Simulation summary

| crystal | space group | system | method | result |
|---|---|---|---|---|
| Hf2SrBaO6 | Imm2 | under an applied pressure of 5 GPa | DFT-r2SCAN | longest Ba–neighbour distance in the first coordination sphere 3.167 angstrom; relative volume change -2.813 % |
| perovskite ZrBaS3 | - | - | DFT-r2SCAN | longest Ba–neighbour distance in the first coordination sphere 3.337 angstrom |
| Ba2Sn | Pnma | +1.5% uniaxial strain along [001] | DFT-PBE | longest Ba–neighbour distance in the first coordination sphere 3.764 angstrom; average Poisson strain -0.513 % |
| PdSrBaO3 | Imm2 | under an applied pressure of 6 GPa | DFT-PBEsol | longest Ba–neighbour distance in the first coordination sphere 2.744 angstrom; relative volume change -5.154 % |
| Ba2TiSnO6 | Pmm2 | -1% biaxial strain in the (001) plane | DFT-PBE | longest Ba–neighbour distance in the first coordination sphere 2.990 angstrom; out-of-plane strain ε⊥ for the (001) orientation 0.918 % |
| Ti2PbBaO6 | Pmm2 | - | DFT-PBEsol | longest Ba–neighbour distance in the first coordination sphere 2.957 angstrom |
| Ba2OI2 | Cmmm | +1% uniaxial strain along [010] | DFT-PBE | longest Ba–neighbour distance in the first coordination sphere 2.627 angstrom; average Poisson strain -0.280 % |
| BaSrTi2O6 | Amm2 | +0.5% uniaxial strain along [100] | DFT-PBEsol | longest Ba–neighbour distance in the first coordination sphere 2.869 angstrom |
| NbLaBa2O6 | C2/m | -3.6% equibiaxial strain in (001) | DFT-PBEsol | longest Ba–neighbour distance in the first coordination sphere 2.728 angstrom; out-of-plane strain ε⊥ for the (001) orientation 3.872 % |
| Zr2PbBaO6 | Pmm2 | - | DFT-PBEsol | longest Ba–neighbour distance in the first coordination sphere 3.138 angstrom |
| TlCu2LaBa2O7 | Pmm2 | +1% uniaxial deformation along [001] | DFT-r2SCAN | longest Ba–neighbour distance in the first coordination sphere 2.947 angstrom; average Poisson strain -0.316 % |
| YBa2Cu3O7 | Pmmm | - | DFT-PBEsol | longest Ba–neighbour distance in the first coordination sphere 2.980 angstrom |
| BaSrZrTiO6 | Pmm2 | +0.75% uniaxial strain along [001] | DFT-PBE | longest Ba–neighbour distance in the first coordination sphere 3.053 angstrom; average Poisson strain -0.156 % |
| Ni2BaAs2 | C2/m | -1% equibiaxial strain in (001) | DFT-PBE | longest Ba–neighbour distance in the first coordination sphere 4.210 angstrom; out-of-plane strain ε⊥ for the (001) orientation 0.773 % |
| TiZrBa2O6 | Amm2 | -1.5% equibiaxial strain in (001) | DFT-PBEsol | longest Ba–neighbour distance in the first coordination sphere 3.130 angstrom; out-of-plane strain ε⊥ for the (001) orientation 1.090 % |
| TiBaO3 | Amm2 | - | DFT-PBE | longest Ba–neighbour distance in the first coordination sphere 3.067 angstrom |
| BaPbHf2O6 | Pmm2 | - | DFT-PBEsol | longest Ba–neighbour distance in the first coordination sphere 3.046 angstrom |
| Ti2ZrBa3O9 | Amm2 | +2% equibiaxial strain in (100) | DFT-PBE | longest Ba–neighbour distance in the first coordination sphere 3.304 angstrom; out-of-plane strain ε⊥ for the (100) orientation -1.313 % |
| Ni5Ba2Ge4 | C2/m | -1.6% equibiaxial strain in (010) | DFT-r2SCAN | longest Ba–neighbour distance in the first coordination sphere 4.064 angstrom; out-of-plane strain ε⊥ for the (010) orientation 0.842 % |
| Ba2SI2 | Ibam | +1.5% uniaxial deformation along [010] | DFT-PBE | longest Ba–neighbour distance in the first coordination sphere 2.991 angstrom; average Poisson strain -0.629 % |
| Zr2SrBaO6 | Amm2 | - | DFT-PBEsol | longest Ba–neighbour distance in the first coordination sphere 3.019 angstrom |
| InBa2SbSe5 | Cmc2_1 | -1.5% equibiaxial strain in (001) | DFT (LDA) | longest Ba–neighbour distance in the first coordination sphere 3.679 angstrom; out-of-plane strain ε⊥ for the (001) orientation 1.751 % |
| Ti2HfBa3O9 | Cm | -1.5% equibiaxial strain in (001) | DFT-PBEsol | longest Ba–neighbour distance in the first coordination sphere 2.907 angstrom; out-of-plane strain ε⊥ for the (001) orientation 0.851 % |
| SmBCO (Cu3SmBa2O7) | - | +2.4% equibiaxial strain in (001) | DFT-PBEsol | longest Ba–neighbour distance in the first coordination sphere 2.949 angstrom; out-of-plane strain ε⊥ for the (001) orientation -1.925 % |
| Sn2PbBaO6 | Pmm2 | +2% equibiaxial strain in (100) | DFT-PBE | longest Ba–neighbour distance in the first coordination sphere 3.175 angstrom; out-of-plane strain ε⊥ for the (100) orientation -1.197 % |
| ZrHfSc4Ba2O12 | Pm | under an applied pressure of 8 GPa | DFT-PBEsol | longest Ba–neighbour distance in the first coordination sphere 2.769 angstrom; relative volume change -4.326 % |
| CoBaSO | Cmcm | -1% equibiaxial strain in (100) | DFT-PBE | longest Ba–neighbour distance in the first coordination sphere 3.299 angstrom; out-of-plane strain ε⊥ for the (100) orientation 0.665 % |
| In2Ba2O5 | Ima2 | +1.5% uniaxial deformation along [001] | DFT-PBE | longest Ba–neighbour distance in the first coordination sphere 2.912 angstrom; average Poisson strain -0.405 % |
| cotunnite-type BaH2 | - | -2.4% uniaxial deformation along [100] | DFT-PBEsol | longest Ba–neighbour distance in the first coordination sphere 2.931 angstrom; average Poisson strain 0.539 % |
| BaCaTi2O6 | Amm2 | +2% biaxial strain in the (001) plane | DFT-PBE | longest Ba–neighbour distance in the first coordination sphere 2.977 angstrom; out-of-plane strain ε⊥ for the (001) orientation -1.145 % |
| PbAu2BaO4 | C2/m | +1.5% equibiaxial strain in (001) | DFT-PBE | longest Ba–neighbour distance in the first coordination sphere 2.782 angstrom; out-of-plane strain ε⊥ for the (001) orientation -1.562 % |
| Ti3Ba4O10 | Cmce | +2.4% uniaxial deformation along [010] | DFT-PBEsol | longest Ba–neighbour distance in the first coordination sphere 2.974 angstrom; average Poisson strain -0.418 % |